Simulation summary

Task: estimate the RPBE//rev-vdW-DF2 result for NH₂NH adsorbed on the Ru(0001) surface (remark: the same calculation in rev-vdW-DF2 missed its lab check).
Answer: ΔE_form (ref. NH₃(g) and H₂(g)) 1.09 eV

Task: estimate the HSE06 on r2SCAN geometries result for an O atom (bonded to 1 In, 1 Ga and 2 Zn; 2.85 Å from the defect) at interstitial H (charge +1; as a hydroxyl; nearest metals Zn at 2.2 Å, In at 2.6 Å, Ga at 2.7 Å, In at 2.8 Å and Ga at 2.9 Å) in amorphous InGaZnO4 (remark: such values missed their lab check; a learned potential made the glass).
Answer: C_Q(¹⁷O) 1.31 MHz

Q: What does r2SCAN on r2SCAN+rVV10 geometries give for a C atom (bonded to 2 H and 2 C; one of 2 alike) of intact adsorbed butanal on dried a-SiO₂ slab with a free OH coverage of 1.4 nm⁻² and strained Si exposed at the surface (adsorbed at an areal density of 0.69/nm²) (remark: one small patch, and a learned potential made the glass; the surface is metastable, as it has a lower form; at best metastable, as a reacted form is lower)?
A: The initial-state Bader charge of C (no core hole) is 0.04 e, the atoms-in-molecules (AIM) charge on C with the core vacancy present and its charge counted is -1.12 e and the increase in the adsorbate's Bader electron population with the core hole (an overestimate of the charge transfer) is 0.12.

Task: estimate the r2SCAN+rVV10 result for the reaction F* + aniline → NHPh* + HF on amorphous HfO2 with 6.7 F per nm² (1.19 nm² cell) (remark: this method missed its lab check on barriers; includes a rearrangement of the surface; one patch of a glass that a learned potential made; the slab has a lower form).
Answer: ETS − EIS, with the adsorbed state as initial state (IS) 2.04 eV